•As≡Ga2Al dangling bond with an added H, near the Al2O3/GaAs(001) interface with As termination, interface 2: GaAs(001)/Al2O3, lower GaAs face, As termination, 1.0 Å into GaAs
functional: DFT (r2SCAN)
remark: one site in one model; one charge is only metastable; a lower structure may be missing; leaves out a rebonding of the stack that the other functionals include; the same calculation in HSE06 missed its lab check
(+2/0) charge transition level above the VBM of GaAs: -0.07 eV

missing O atom near the interface of a HfO2 film on GaAs(110), 0.8 Å into the amorphous HfO2 from interface 1, the upper (110) face of GaAs against HfO2, at a site bonded to 1 Ga + 2 Hf
functional: DFT (r2SCAN)
remark: one site in one model; one charge is only metastable; a lower structure may be missing; the same calculation in HSE06 missed its lab check
(+2/+1) charge transition level above the VBM of GaAs: -0.41 eV
(+2/0) charge transition level above the VBM of GaAs: -0.45 eV

interstitial H near the interface of pseudomorphic In0.5Ga0.5P on GaAs(001), 7.1 Å into the GaAs from interface 1, bonded to 1 As + 1 Ga at charge +1, bonded to 1 Ga at charge -1
functional: DFT (r2SCAN)
remark: one site in one model; one charge is only metastable; the same calculation in HSE06 missed its lab check
(+1/0) charge transition level above the VBM of GaAs: 0.95 eV